Within DFT (r2SCAN), the neutral point defect V_Rb in RbAlSbH in R3m (32-atom supercell) is found to have a mean outward shift of the defect site's first shell of neighbours of 0.079 Å and a largest shift of a host atom of 0.090 Å. The neutral point defect V_La (site 3 of 3) in La7Bi2SbN2 in I4/mmm (24-atom supercell) was studied in DFT (r2SCAN), where its mean outward shift of the defect site's first shell of neighbours equals 0.104 Å and its largest shift of a host atom equals 0.268 Å. The neutral point defect V_Mn in intermetallic NbWCrMn in F-43m (32-atom supercell) was studied in DFT (r2SCAN), where its mean outward shift of the defect site's first shell of neighbours equals -0.046 Å and its largest shift of a host atom equals 0.110 Å. Within DFT (r2SCAN), the neutral point defect V_Cd (site 4 of 5) in Cd5Zn2STe6 in P1 (28-atom supercell) is found to have a mean outward shift of the defect site's first shell of neighbours of -0.252 Å and a largest shift of a host atom of 0.316 Å. Within r2SCAN+D3(BJ), the neutral point defect V_H (site 1 of 2) in ZnP2O4H4 in Pmma (44-atom supercell) is found to have a mean outward shift of the defect site's first shell of neighbours of 0.030 Å and a largest shift of a host atom of 0.166 Å. Within r2SCAN+rVV10, the neutral point defect V_Zr in ZrMoSeTe3 in P3m1 (24-atom supercell) is found to have a mean outward shift of the defect site's first shell of neighbours of 0.101 Å and a largest shift of a host atom of 1.529 Å. Within hybrid DFT (HSE06), the neutral point defect V_Te (site 3 of 3) in ordered PbCd3Se2.5Te1.5 in P1 (32-atom supercell) is found to have a mean outward shift of the defect site's first shell of neighbours of -0.315 Å and a largest shift of a host atom of 0.853 Å. Within DFT (r2SCAN), a neutral Cs vacancy in Cs2AuAs in Cmcm (32-atom cell) is found to have a mean outward shift of the defect site's first shell of neighbours of -0.062 Å and a largest shift of a host atom of 0.667 Å. The neutral point defect Ta_Rh in ordered Ta2.5Nb0.5Rh in P-4m2 (32-atom supercell) was studied in DFT (r2SCAN), where its mean outward shift of the defect site's first shell of neighbours equals 0.005 Å and its largest shift of a host atom equals 0.020 Å. Within DFT (r2SCAN), the neutral point defect Sb_In (site 3 of 5) in In5AlAs2Sb4 in Pm (24-atom supercell) is found to have a mean outward shift of the defect site's first shell of neighbours of 0.108 Å and a largest shift of a host atom of 0.262 Å. Within DFT (r2SCAN), the neutral point defect Mo_Zr (site 2 of 4) in HfZr4MoN6 (hafnium zirconium molybdenum nitride) in Pm (24-atom supercell) is found to have a mean outward shift of the defect site's first shell of neighbours of -0.052 Å and a largest shift of a host atom of 0.054 Å. The neutral point defect Y_Sc in intermetallic YSc4 in C2/m (30-atom supercell) was studied in DFT (r2SCAN), where its mean outward shift of the defect site's first shell of neighbours equals 0.038 Å and its largest shift of a host atom equals 0.059 Å.